- the gas-phase reaction Si(CH3)2(N(CH3)2)2 + Si(NH2)(OSiH3)3 → Si(CH3)2(NH2)(N(CH3)2) + Si(OSiH3)3(N(CH3)2), second reactant: a molecular model of an amino group on oxide; surface modeled: silicon oxynitride: ωB97X-D3(BJ) transition-state entropy at 298 K and 1 bar (relative to the separated reactants, singlet path) -286.2 J/(mol K), zero-point contribution to the transition-state enthalpy (relative to the separated reactants, singlet path) 20.8 kJ/mol
- exchange reaction ReF6(g) + BH3(g) → ReHF5(g) + BH2F(g): ωB97X-D3(BJ) transition-state entropy at 298 K and 1 bar (relative to the separated reactants, doublet path, step 2 of 2) -132.2 J/(mol K), zero-point contribution to the transition-state enthalpy (relative to the separated reactants, doublet path, step 2 of 2) 15.3 kJ/mol
- gas-phase ligand exchange Ir(EtCp)(CO)2 + AlCl3 → IrCl(CO)2 + Al(EtCp)Cl2: ωB97X-D3(BJ) transition-state entropy at 298 K and 1 bar (relative to the separated reactants, singlet path, step 2 of 2) -195.5 J/(mol K), zero-point contribution to the transition-state enthalpy (relative to the separated reactants, singlet path, step 2 of 2) 0.6 kJ/mol
- the gas-phase ligand exchange Ir(cod)Cp + AlH3 → IrH(cod) + AlH2Cp, cod: 1,5-cyclooctadiene: ωB97X-D3(BJ) transition-state entropy at 298 K and 1 bar (relative to the separated reactants, singlet path, step 1 of 2) -164.9 J/(mol K), zero-point contribution to the transition-state enthalpy (relative to the separated reactants, singlet path, step 1 of 2) 6.4 kJ/mol
- the gas-phase ligand exchange Mo(CH2CHCH2)Cp(CO)2 + TiCl4 → MoCpCl(CO)2 + Ti(CH2CHCH2)Cl3: ωB97X-D3(BJ) transition-state entropy at 298 K and 1 bar (relative to the separated reactants, singlet path, step 2 of 2) -165.5 J/(mol K), zero-point contribution to the transition-state enthalpy (relative to the separated reactants, singlet path, step 2 of 2) -3.2 kJ/mol
- ligand-exchange reaction Pt(CH2CHCH2)2(g) + SiH3N(CH3)2(g) → Pt(CH2CHCH2)(N(CH3)2)(g) + SiH3CH2CHCH2(g): ωB97X-D3(BJ) transition-state entropy at 298 K and 1 bar (relative to the separated reactants, singlet path, step 1 of 2) -208.5 J/(mol K), zero-point contribution to the transition-state enthalpy (relative to the separated reactants, singlet path, step 1 of 2) 8.6 kJ/mol
- gas-phase silylation Rh(Me-amd)(CO)2 + Si2H6 → Rh(SiH3)(CO)2 + SiH3N(C(CH3)(NCH3))(CH3), Me-amd: N,N'-dimethylacetamidinate: ωB97X-D3(BJ) transition-state entropy at 298 K and 1 bar (relative to the separated reactants, singlet path, step 2 of 2) -187.9 J/(mol K), zero-point contribution to the transition-state enthalpy (relative to the separated reactants, singlet path, step 2 of 2) 8.9 kJ/mol
- the gas-phase protolysis Ir(hfac)(CO)2 + HI → IrI(CO)2 + Hhfac, Hhfac: hexafluoroacetylacetone (enol), hfac: hexafluoroacetylacetonate: ωB97X-D3(BJ) transition-state entropy at 298 K and 1 bar (relative to the separated reactants, singlet path, step 1 of 2) -155.4 J/(mol K), zero-point contribution to the transition-state enthalpy (relative to the separated reactants, singlet path, step 1 of 2) 2.6 kJ/mol
- exchange reaction ScCl3(g) + SiF4(g) → ScCl2F(g) + SiClF3(g): ωB97X-D3(BJ) transition-state entropy at 298 K and 1 bar (relative to the separated reactants, singlet path) -158.5 J/(mol K), zero-point contribution to the transition-state enthalpy (relative to the separated reactants, singlet path) 2.4 kJ/mol
- gas-phase ligand exchange Cu(P(CH3)3)Cp + Al(CH3)3 → Cu(P(CH3)3)(CH3) + Al(CH3)2Cp: ωB97X-D3(BJ) transition-state entropy at 298 K and 1 bar (relative to the separated reactants, singlet path, step 1 of 2) -201.3 J/(mol K), zero-point contribution to the transition-state enthalpy (relative to the separated reactants, singlet path, step 1 of 2) 6.4 kJ/mol
- reaction of SiH2INH2 with NH3 to form SiH2(NH2)2 and HI in the gas phase: ωB97X-D3(BJ) transition-state entropy at 298 K and 1 bar (relative to the separated reactants, singlet path, step 1 of 2) -155.7 J/(mol K), zero-point contribution to the transition-state enthalpy (relative to the separated reactants, singlet path, step 1 of 2) 15.1 kJ/mol
- the gas-phase ligand exchange IrF6 + In(CH3)3 → Ir(CH3)F5 + In(CH3)2F: ωB97X-D3(BJ) transition-state entropy at 298 K and 1 bar (relative to the separated reactants, quartet path, step 2 of 2) -152.9 J/(mol K), zero-point contribution to the transition-state enthalpy (relative to the separated reactants, quartet path, step 2 of 2) 0.7 kJ/mol